First-principles data

Crystal; Symmetry; System; Theory; Remark; Result
tetragonal Cu3BS4; I-42m, #121; -; PET-OMat-S (machine-learned potential); -; heat of formation -0.3 eV atom⁻¹
tetragonal YInOSe2; P4/nmm, #129; -; DFT (r2SCAN); -; volume 21 Å³/atom
monoclinic PbCd2ZnSe4; Cm, #8; -; hybrid DFT (HSE06); -; "shortest Se–X distance (X in the first shell) 2.454 Å; first-shell Se bond distance (max.) 2.854 Å"
Sn2Cd6S7Se; P3m1; -; DFT (r2SCAN); -; heat of formation -0.6 eV atom⁻¹
monoclinic La8Au2Ag; C2/m, #12; -; DFT (r2SCAN); -; volume 32 Å³/atom
tetragonal HfCuSiAs; P4/nmm, #129; -; WC; -; calculated electronic band gap 0.0 eV
trigonal Al2B6N5P3; P3m1, #156; uniaxial strain ε = -1% along [1-100]; SevenNet-0 (machine-learned potential); -; "E_strain 0.369 meV atom⁻¹; σ (uniaxial, tension positive) -1.471 GPa"
chlorothiazide (C7H6ClN3O4S2); P1, #1; -; DFT (LDA); doubtful: it includes the strain energy of another functional's geometry; heat of formation -0.5 eV atom⁻¹